At the GGA-PBE level, HfZr2N3 (space group I4/mmm) shows a density of states N(E) averaged over approximately EF ± 0.2 eV of 0.315 states/eV per atom, a direction-averaged Drude plasma frequency of 7.505 eV, an in-plane Drude plasma frequency of 8.226 eV, an ωp ∥ c of 5.799 eV, an orientation-averaged ρλ product of 8.015 10⁻¹⁶ Ω m² and a basal-plane ρλ of 6.995 10⁻¹⁶ Ω m².
According to PBE0, PbZnO2 (space group P4/nmm) (+2% biaxial strain in the (001) plane) has a calculated minimum vertical band gap of 2.669 eV.
At the PW91 level, NaScNb2O6 (sodium scandium niobium oxide) (space group P4/mmm, tetragonal) shows an enthalpy of formation of -2.63 eV atom⁻¹.
According to PET-OMat-S (machine-learned potential), Ba2LaLi3O7 (barium lanthanum lithium oxide) (space group Pmmm, orthorhombic) has a minimum optical phonon frequency ω_min at the Γ point (imaginary modes negative) of -144.8 cm⁻¹.
At the LDA level, the Y-Co-Ga compound Y2CoGa8 (space group P4/mmm, tetragonal) ((110) biaxial strain, ε = +0.8%) shows a calculated energy band gap of 0.00 eV.
According to rev-vdW-DF2, 2H-WSSe (space group P63mc, hexagonal) has an atomic volume of 19.4 Å³/atom.
At the PBE+D3(BJ) level, ordered SnS0.6Se1.4 (space group Cm, monoclinic) (remark: doubtful) shows a hole effective mass (harmonic mean over directions) of 0.790 m_0.
At the PBE+D3(BJ) level, GaBAsSb (space group R3m, rhombohedral) shows an atomic volume of 20.6 Å³/atom.
At the GGA-PBE level, TaTi4C5 (space group R-3m) (-0.75% biaxial strain in the (0001) plane) shows a density of states N(E) averaged over approximately EF ± 0.2 eV of 0.216 states/eV per atom.
According to RPBE, rutile niobium dioxide (space group P42/mnm, tetragonal) has a density of states N(E) averaged over approximately EF ± 0.2 eV of 0.529 states/eV per atom.
According to PBE+D3(BJ), GaP (gallium phosphide) (fixed InP cell) has a Voigt–Reuss–Hill shear modulus of 35.66 GPa, a Hill-averaged Young's modulus of 66.70 GPa, an elastic constant C11 of 61.17 GPa, an elastic constant C12 of -1.06 GPa, an elastic constant C44 of 39.06 GPa and an isotropic Poisson ratio (VRH) of -0.065. Measurements on unstrained GaP (zincblende, F-43m) find a shear modulus of 58 GPa (isotropic polycrystal average), a Young's modulus of 142.9 GPa (isotropic polycrystal average) and a Poisson's ratio of 0.307.
According to MACE-MPA-0 (machine-learned potential), SnGeSeTe (space group R3m, rhombohedral) ((0001) biaxial strain, ε = -3%) (remark: doubtful: it relaxed to a cell whose proportions differ from the given one's by over 8%) has an atomic volume of 28.3 Å³/atom.
At the PBE+U level, GdTlVO4 (gadolinium thallium vanadium oxide) (space group Pnma, orthorhombic) shows a unit cell dimension a of 7.072 angstrom, a b-axis length of 6.133 angstrom and a lattice parameter c of 9.861 angstrom.
At the GGA-PBEsol level, VCo3Si8 (space group Cmmm) shows a density ρ of 4.743 g/cm³, an average nearest-neighbor distance of 2.308 angstrom, a unit cell dimension a of 7.394 angstrom, a b-axis length of 11.78 angstrom, a lattice parameter c of 3.637 angstrom and a mean V-site bond distance (CN = 8) of 2.454 angstrom.
At the rVV10 level, CuH4NiO4 (space group P-1, triclinic) shows a bulk elastic modulus of 56 GPa.
At the GGA-PBEsol level, the Na-Mg-Au compound Na4MgAu (space group I422, tetragonal) (+3% biaxial strain parallel to (110), zero out-of-plane strain) shows a calculated energy band gap of 0.00 eV.
According to PBE0@PBE, hexagonal Rb3Sb (space group P63/mmc) (+2.4% biaxial strain in the (0001) plane) has a calculated minimum vertical band gap of 1.313 eV. When Rb3Sb (cubic, Li3Bi type, Fm-3m) is measured, the band gap is 1.0 eV (p-type).
According to GGA-PBE, CuGaO2 (space group Cmmm) (started as Cmmm (form 1)) has a maximum local spin moment of 0.039 μ_B.
At the GGA-PBEsol level, SnC (tin carbide) (space group P63mc, hexagonal) (uniaxial strain ∥ [1-100]: +3%, transverse dimensions constant) shows a hole effective mass (harmonic mean over directions) of 0.181 m_0, a strain energy per atom of 10.94 meV atom⁻¹ and a σ (uniaxial, tension positive) of 7.575 GPa.
At the GFN1-xTB (tight binding) level, ordered Sn0.1Si0.9 (space group I-4m2, tetragonal) (under uniaxial strain of -1% in the [001] direction) (remark: without LO-TO splitting) shows an ω_max(Γ) of 461 cm⁻¹.
According to PBE+U, Ba3MnGe5O14 (space group P321, trigonal) has a unit cell dimension a of 8.636 angstrom and a lattice parameter c of 5.428 angstrom.
According to rVV10, Nb2Pt3SSe9 (space group P3m1, trigonal) (fixed V2Pt3SSe9 cell) has a density of states N(E) averaged over approximately EF ± 0.4 eV of 0.422 states/eV per atom.
At the r²SCAN level, the Ti-Ta compound TiTa2 (space group Fd-3m, cubic) (remark: doubtful; without LO-TO splitting) shows an ω_max(Γ) of 245 cm⁻¹.
According to GGA-PBE, TiMo2Co2Si3 (titanium molybdenum cobalt silicide) (space group Cmcm, orthorhombic) (external pressure of 2 GPa) has a density of states N(E) averaged over approximately EF ± 0.4 eV of 0.520 states/eV per atom.